DFT results

Task: estimate the r2SCAN shifted to the HSE06 gap result for Ca2BN2Cl (R-3m).
Answer: refractive index at long wavelengths 1.84, electronic permittivity 3.40, refractive index at 589 nm 1.88, birefringence at long wavelengths 0.147, birefringence at 589 nm 0.165 and Abbe number 32

Q: What does r2SCAN shifted to the HSE06 gap give for Cs3PtH5 (P4/mbm)?
A: The refractive index at long wavelengths is 1.83, the electronic permittivity is 3.35, the refractive index at 589 nm is 1.89, the birefringence at long wavelengths is 0.023, the birefringence at 589 nm is 0.018 and the Abbe number is 18.

Task: estimate the r2SCAN shifted to the HSE06 gap result for Cs3Tm(PO4)2 (P-3m1).
Answer: refractive index at long wavelengths 1.68, electronic permittivity 2.82, refractive index at 589 nm 1.70, birefringence at long wavelengths 0.027, birefringence at 589 nm 0.028 and Abbe number 65

Task: estimate the r2SCAN shifted to the HSE06 gap result for Rb3LaSb2O8 (P-3m1).
Answer: refractive index at long wavelengths 1.73, electronic permittivity 2.98, refractive index at 589 nm 1.76, birefringence at long wavelengths 0.056, birefringence at 589 nm 0.059 and Abbe number 36

Task: estimate the r2SCAN+U shifted to the HSE06 gap result for AlTiV2O6 (R3).
Answer: refractive index at long wavelengths 2.66, electronic permittivity 7.09, refractive index at 589 nm 2.67, birefringence at long wavelengths 0.294, birefringence at 589 nm 0.465 and onset of direct absorption at 1 per μm 1.40 eV

Task: estimate the r2SCAN shifted to the HSE06 gap result for Cu2(HF)2(HF2)F2 (C2/c).
Answer: refractive index at long wavelengths 2.38, electronic permittivity 5.67, refractive index at 589 nm 1.24, birefringence at long wavelengths 1.348, birefringence at 589 nm 0.496 and onset of direct absorption at 1 per μm 0.65 eV

Q: What does r2SCAN+rVV10 shifted to the HSE06 gap give for Tl3ScU2Se6 (C2/m)?
A: The refractive index at long wavelengths is 3.07, the electronic permittivity is 9.42, the refractive index at 589 nm is 2.37, the birefringence at long wavelengths is 0.358, the birefringence at 589 nm is 1.073 and the onset of direct absorption at 1 per μm is 1.37 eV.

Task: estimate the r2SCAN+rVV10 shifted to the HSE06 gap result for RbAgNdCl5 (C2/c).
Answer: refractive index at long wavelengths 1.72, electronic permittivity 2.95, refractive index at 589 nm 1.75, birefringence at long wavelengths 0.036, birefringence at 589 nm 0.042 and Abbe number 34

Task: estimate the r2SCAN shifted to the HSE06 gap result for KYSiS4 (P21).
Answer: refractive index at long wavelengths 2.12, electronic permittivity 4.50, refractive index at 589 nm 2.20, birefringence at long wavelengths 0.083, birefringence at 589 nm 0.098 and Abbe number 21

Q: What does r2SCAN+rVV10 shifted to the HSE06 gap give for RbK2OBr (P4/mmm)?
A: The refractive index at long wavelengths is 1.65, the electronic permittivity is 2.73, the refractive index at 589 nm is 1.76, the birefringence at long wavelengths is 0.022, the birefringence at 589 nm is 0.024 and the onset of direct absorption at 1 per μm is 2.04 eV.

Task: estimate the r2SCAN shifted to the HSE06 gap result for Rb2Ge4O7 (P-3m1).
Answer: refractive index at long wavelengths 1.79, electronic permittivity 3.19, refractive index at 589 nm 1.83, birefringence at long wavelengths 0.045, birefringence at 589 nm 0.055 and Abbe number 26

Q: What does r2SCAN+rVV10 shifted to the HSE06 gap give for TlCu(CO3)(OH) (P63/m)?
A: The refractive index at long wavelengths is 1.83, the electronic permittivity is 3.35, the refractive index at 589 nm is 1.87, the birefringence at long wavelengths is 0.058, the birefringence at 589 nm is 0.062 and the Abbe number is 33.

Task: estimate the r2SCAN shifted to the HSE06 gap with spin–orbit coupling result for TlCaSbI6 (P312).
Answer: refractive index at long wavelengths 2.39, electronic permittivity 5.69, refractive index at 589 nm 2.72, birefringence at long wavelengths 0.002, birefringence at 589 nm 0.004 and onset of direct absorption at 1 per μm 2.44 eV

Task: estimate the r2SCAN shifted to the HSE06 gap result for Na4PaF10 (P4/m).
Answer: refractive index at long wavelengths 1.49, electronic permittivity 2.21, refractive index at 589 nm 1.51, birefringence at long wavelengths 0.116, birefringence at 589 nm 0.138 and Abbe number 35

Q: What does r2SCAN+U+rVV10 shifted to the HSE06 gap give for NaMn5Br12 (C2/m)?
A: The refractive index at long wavelengths is 2.56, the electronic permittivity is 6.55, the refractive index at 589 nm is 1.86, the birefringence at long wavelengths is 1.078, the birefringence at 589 nm is 0.237 and the onset of direct absorption at 1 per μm is 0.57 eV.

Task: estimate the r2SCAN shifted to the HSE06 gap result for Sr5Cu2O8 (I4/mmm).
Answer: refractive index at long wavelengths 2.11, electronic permittivity 4.44, refractive index at 589 nm 2.25, birefringence at long wavelengths 0.376, birefringence at 589 nm 0.526 and onset of direct absorption at 1 per μm 2.82 eV

Task: estimate the r2SCAN shifted to the HSE06 gap result for CaHgP2O7 (P-1).
Answer: refractive index at long wavelengths 1.76, electronic permittivity 3.10, refractive index at 589 nm 1.78, birefringence at long wavelengths 0.041, birefringence at 589 nm 0.046 and Abbe number 46

Q: What does r2SCAN+rVV10 shifted to the HSE06 gap give for Rb2AgCmBr6 (Fm-3m)?
A: The refractive index at long wavelengths is 1.77, the electronic permittivity is 3.13, the refractive index at 589 nm is 1.80, the Abbe number is 36, the onset of direct absorption at 1 per μm is 5.02 eV and the calculated onset above band gap is 0.98 eV.

Q: What does r2SCAN shifted to the HSE06 gap give for Ba2InF8 (P-1)?
A: The refractive index at long wavelengths is 1.56, the electronic permittivity is 2.44, the refractive index at 589 nm is 1.59, the birefringence at long wavelengths is 0.170, the birefringence at 589 nm is 0.215 and the Abbe number is 26.

Task: estimate the r2SCAN+rVV10 shifted to the HSE06 gap result for Sr3Sn2As4 (P21/c).
Answer: refractive index at long wavelengths 3.15, electronic permittivity 9.91, refractive index at 589 nm 3.94, birefringence at long wavelengths 0.154, birefringence at 589 nm 0.467 and onset of direct absorption at 1 per μm 1.67 eV

Task: estimate the r2SCAN+U shifted to the HSE06 gap result for LiCoMnO4 (Imma).
Answer: refractive index at long wavelengths 2.31, electronic permittivity 5.35, refractive index at 589 nm 2.43, birefringence at long wavelengths 0.055, birefringence at 589 nm 0.069 and Abbe number 15

Task: estimate the r2SCAN shifted to the HSE06 gap result for Ca2AmSbO6 (Pc).
Answer: refractive index at long wavelengths 1.88, electronic permittivity 3.52, refractive index at 589 nm 1.91, birefringence at long wavelengths 0.017, birefringence at 589 nm 0.022 and Abbe number 30

Task: estimate the r2SCAN+rVV10 shifted to the HSE06 gap result for RbPaSeS2 (P4/mmm).
Answer: refractive index at long wavelengths 2.68, electronic permittivity 7.19, refractive index at 589 nm 3.58, birefringence at long wavelengths 0.117, birefringence at 589 nm 0.264 and onset of direct absorption at 1 per μm 1.88 eV

Task: estimate the r2SCAN+U shifted to the HSE06 gap result for GdNi2O4 (C2/c).
Answer: refractive index at long wavelengths 2.36, electronic permittivity 5.58, refractive index at 589 nm 2.60, birefringence at long wavelengths 0.443, birefringence at 589 nm 0.664 and onset of direct absorption at 1 per μm 2.36 eV

Q: What does r2SCAN+U shifted to the HSE06 gap give for Ni5O6 (C2/m)?
A: The refractive index at long wavelengths is 2.67, the electronic permittivity is 7.14, the refractive index at 589 nm is 3.50, the birefringence at long wavelengths is 0.534, the birefringence at 589 nm is 1.615 and the onset of direct absorption at 1 per μm is 1.94 eV.

Task: estimate the r2SCAN+U shifted to the HSE06 gap result for ScGa2MoO6 (C2/c).
Answer: refractive index at long wavelengths 2.02, electronic permittivity 4.06, refractive index at 589 nm 2.07, birefringence at long wavelengths 0.080, birefringence at 589 nm 0.088 and Abbe number 25

Q: What does r2SCAN+U shifted to the HSE06 gap give for U2Cm3O10 (Cm)?
A: The refractive index at long wavelengths is 2.40, the electronic permittivity is 5.76, the refractive index at 589 nm is 2.61, the birefringence at long wavelengths is 0.079, the birefringence at 589 nm is 0.103 and the onset of direct absorption at 1 per μm is 2.43 eV.

Task: estimate the r2SCAN+U shifted to the HSE06 gap result for (NH4)2NaFeF6 (Fm-3m).
Answer: refractive index at long wavelengths 1.46, electronic permittivity 2.15, refractive index at 589 nm 1.48, Abbe number 60, onset of direct absorption at 1 per μm 6.40 eV and calculated onset above band gap 1.16 eV

Q: What does r2SCAN shifted to the HSE06 gap give for Lu2Cu2O2SeS (P4mm)?
A: The refractive index at long wavelengths is 2.58, the electronic permittivity is 6.66, the refractive index at 589 nm is 2.75, the birefringence at long wavelengths is 0.094, the birefringence at 589 nm is 0.159 and the onset of direct absorption at 1 per μm is 2.39 eV.

Task: estimate the r2SCAN shifted to the HSE06 gap result for Cs4PtS (P4/mmm).
Answer: refractive index at long wavelengths 2.08, electronic permittivity 4.33, refractive index at 589 nm 2.28, birefringence at long wavelengths 0.005, birefringence at 589 nm 0.039 and onset of direct absorption at 1 per μm 2.32 eV

Q: What does r2SCAN+rVV10 shifted to the HSE06 gap give for Ba2CrS4 (Pnma)?
A: The refractive index at long wavelengths is 2.51, the electronic permittivity is 6.28, the refractive index at 589 nm is 2.65, the birefringence at long wavelengths is 0.134, the birefringence at 589 nm is 0.550 and the onset of direct absorption at 1 per μm is 1.75 eV.

Q: What does r2SCAN+rVV10 shifted to the HSE06 gap give for C11H14Ag2I3NS2 (P-1)?
A: The refractive index at long wavelengths is 1.99, the electronic permittivity is 3.94, the refractive index at 589 nm is 2.07, the birefringence at long wavelengths is 0.262, the birefringence at 589 nm is 0.323 and the Abbe number is 14.